K2Cu(CO3)2 (space group #12) was studied in DFT-r2SCAN, where its mass per unit volume equals 2.89 g/cc, its decomposition energy ΔEd (compound minus competing phases) equals 18 meV/atom and its E_coh per atom equals 5.04 eV atom⁻¹. In the lab, K2Cu(CO3)2 (Fdd2) shows a density of 2.79 g/cm³ (single crystal). Within r2SCAN+rVV10, Na2AgI4 (space group #2) is found to have a mass per unit volume of 4.74 g/cc, a decomposition energy ΔEd (compound minus competing phases) of 11 meV/atom and an E_coh per atom of 2.51 eV atom⁻¹. K2PdCl4 (space group P4/mmm) was studied in DFT-PBE, where its mass per unit volume equals 2.50 g/cc, its decomposition energy ΔEd (compound minus competing phases) equals -54 meV/atom and its E_coh per atom equals 3.02 eV atom⁻¹. When it is measured, the density is 2.67 g/cm³ (flotation). molybdenum(III) chloride (space group #59) was studied in r2SCAN+rVV10, where its mass per unit volume equals 3.43 g/cc, its decomposition energy ΔEd (compound minus competing phases) equals 13 meV/atom and its E_coh per atom equals 3.74 eV atom⁻¹. As measured, MoCl3 (α, C2/m) has a density of 3.74 g/cm³. Ba4Cu2S3 (space group #164) was studied in DFT-PBEsol, where its mass per unit volume equals 4.91 g/cc and its density of states at the Fermi energy equals 0.25 per eV per atom. Within DFT-r2SCAN, Mn4Co2Si3 (space group #38) is found to have a mass per unit volume of 6.42 g/cc, a decomposition energy ΔEd (compound minus competing phases) of 35 meV/atom, an E_coh per atom of 4.44 eV atom⁻¹ and a density of states at the Fermi energy of 0.41 per eV per atom. HgTcO4 (space group #148) was studied in DFT-r2SCAN, where its mass per unit volume equals 4.37 g/cc, its decomposition energy ΔEd (compound minus competing phases) equals 50 meV/atom and its E_coh per atom equals 4.20 eV atom⁻¹. HfVP (space group #62) was studied in DFT-r2SCAN, where its mass per unit volume equals 9.71 g/cc, its decomposition energy ΔEd (compound minus competing phases) equals -146 meV/atom, its E_coh per atom equals 5.98 eV atom⁻¹ and its density of states at the Fermi energy equals 0.42 per eV per atom. Ti2SiO5 (space group I41/amd) was studied in DFT-r2SCAN, where its mass per unit volume equals 3.64 g/cc, its decomposition energy ΔEd (compound minus competing phases) equals 18 meV/atom and its E_coh per atom equals 6.62 eV atom⁻¹. Sr2CaBr6 (space group #58) was studied in r2SCAN+rVV10, where its mass per unit volume equals 3.62 g/cc and its E_coh per atom equals 4.00 eV atom⁻¹. TbAgS2 (space group P-421m) was studied in DFT-r2SCAN, where its mass per unit volume equals 6.24 g/cc and its decomposition energy ΔEd (compound minus competing phases) equals -16 meV/atom. CuNiCo3O8 (space group #8) was studied in r2SCAN+U, where its mass per unit volume equals 5.57 g/cc and its decomposition energy ΔEd (compound minus competing phases) equals 101 meV/atom. Li4MnFe3O8 (space group #12) was studied in r2SCAN+U, where its mass per unit volume equals 4.29 g/cc and its decomposition energy ΔEd (compound minus competing phases) equals 34 meV/atom. Cs4Li2Sc4S9 (space group #156) was studied in DFT-r2SCAN, where its mass per unit volume equals 3.59 g/cc, its decomposition energy ΔEd (compound minus competing phases) equals 51 meV/atom and its E_coh per atom equals 4.40 eV atom⁻¹. Ba9Pd (space group #11) was studied in DFT-r2SCAN, where its mass per unit volume equals 3.72 g/cc, its decomposition energy ΔEd (compound minus competing phases) equals 47 meV/atom, its E_coh per atom equals 2.37 eV atom⁻¹ and its density of states at the Fermi energy equals 0.76 per eV per atom. RbGeF3 (space group #161) was studied in DFT-r2SCAN, where its mass per unit volume equals 3.54 g/cc, its decomposition energy ΔEd (compound minus competing phases) equals 97 meV/atom and its E_coh per atom equals 4.06 eV atom⁻¹. Hf9Re4Si (space group #194) was studied in DFT-r2SCAN, where its mass per unit volume equals 14.49 g/cc, its decomposition energy ΔEd (compound minus competing phases) equals -19 meV/atom, its E_coh per atom equals 6.99 eV atom⁻¹ and its density of states at the Fermi energy equals 0.61 per eV per atom. LiAlO2 (space group P63mc) was studied in DFT-PBE, where its mass per unit volume equals 3.27 g/cc, its decomposition energy ΔEd (compound minus competing phases) equals 57 meV/atom and its E_coh per atom equals 5.49 eV atom⁻¹. Measurements on LiAlO2 (phase not stated) find a density of 2.554 g/cm³. Within r2SCAN+U, KWF7 (space group #146) is found to have a mass per unit volume of 3.96 g/cc and a decomposition energy ΔEd (compound minus competing phases) of -76 meV/atom. BaAgP (space group #194) was studied in DFT-PBEsol, where its mass per unit volume equals 6.11 g/cc and its density of states at the Fermi energy equals 0.02 per eV per atom. Within DFT-PBE, Mg2AlTaO6 (space group #146) is found to have a mass per unit volume of 5.66 g/cc, a decomposition energy ΔEd (compound minus competing phases) of 47 meV/atom and an E_coh per atom of 6.16 eV atom⁻¹. NaBeN (space group #194) was studied in DFT-PBE, where its mass per unit volume equals 2.50 g/cc, its decomposition energy ΔEd (compound minus competing phases) equals 77 meV/atom and its E_coh per atom equals 3.88 eV atom⁻¹. Within DFT-r2SCAN, orthorhombic lanthanum lutetium oxide (NSP calculation) is found to have a mass per unit volume of 8.21 g/cc and an E_coh per atom of 7.14 eV atom⁻¹. Within DFT-r2SCAN, Tl3ScF6 (space group #12) (NSP calculation) is found to have a mass per unit volume of 6.88 g/cc and an E_coh per atom of 4.41 eV atom⁻¹. Cs2BiGaBr6 (space group #225) was studied in rev-vdW-DF2, where its mass per unit volume equals 4.47 g/cc and its decomposition energy ΔEd (compound minus competing phases) equals 33 meV/atom. Within DFT-PBE, potassium trithioantimonate(III) (space group #173) is found to have a mass per unit volume of 2.26 g/cc, a decomposition energy ΔEd (compound minus competing phases) of 42 meV/atom and an E_coh per atom of 3.03 eV atom⁻¹. Cr(OH)2 (space group P1) was studied in DFT-r2SCAN, where its mass per unit volume equals 3.16 g/cc and its E_coh per atom equals 4.11 eV atom⁻¹. Er2CuGe4O12 (space group P-1) was studied in DFT-PBE, where its mass per unit volume equals 5.69 g/cc and its decomposition energy ΔEd (compound minus competing phases) equals 8 meV/atom. Within DFT-PBE, α-trimagnesium diantimonide is found to have a mass per unit volume of 3.95 g/cc and an E_coh per atom of 2.35 eV atom⁻¹. Experiment gives it a density of 4.088 g/cm³ (α). CsFeRu2O8 (space group #12) was studied in r2SCAN+U, where its mass per unit volume equals 4.14 g/cc and its decomposition energy ΔEd (compound minus competing phases) equals 89 meV/atom. chromium selenide bromide (space group #216) was studied in DFT-PBE, where its mass per unit volume equals 4.74 g/cc, its decomposition energy ΔEd (compound minus competing phases) equals 13 meV/atom and its E_coh per atom equals 3.36 eV atom⁻¹. Within DFT-r2SCAN, Li3Cr3V2S8 (space group #164) is found to have a mass per unit volume of 3.58 g/cc, a decomposition energy ΔEd (compound minus competing phases) of 14 meV/atom and an E_coh per atom of 4.30 eV atom⁻¹.